{"formula": "BaSn3S6", "sg": "P21/m", "xc": "r2SCAN+rVV10", "formation energy [eV atom⁻¹]": -0.9}
{"formula": "HfTaO3N", "sg": "P21, No. 4", "xc": "r²SCAN", "cohesive energy per atom with spin-orbit coupling (SOC) [eV atom⁻¹]": 7.41}
{"formula": "Y2Pd3P", "sg": "Fmmm, No. 69", "xc": "r²SCAN", "reflectance at 450 nm [%]": 45, "reflectance at 550 nm [%]": 55, "reflectance at 633 nm [%]": 58, "reflectance at 650 nm [%]": 58}
{"formula": "Ruddlesden–Popper Na2Gd2Ti3O10", "xc": "r²SCAN", "5d-projected electron count per Gd site in the occupied bands": 1.1, "mean energy of the filled gadolinium 5d states measured from the valence band edge [eV]": -3.01, "4f-projected electron count per Gd site in the occupied bands": 7.1, "mean energy of the filled gadolinium 4f states measured from the valence band edge [eV]": -3.63, "3d-projected electron count per Ti site in the occupied bands": 2.0, "mean energy of the filled titanium 3d states measured from the valence band edge [eV]": -3.38}